Computed values

We ran DFT-HSE06 on a Fe-for-Si substitution (FeSi) in orthorhombic Si₂CN₄ (silicon carbodiimide nitride) (Aea2) (remark: less sure for a partly filled d or f shell; a charge may not be stable; the host's gap may be too narrow; this method missed its lab check) and found that its transition level ε(0/+1) measured from the VBM is 0.07 eV and its transition level ε(0/+1) measured down from the CBM is 5.72 eV.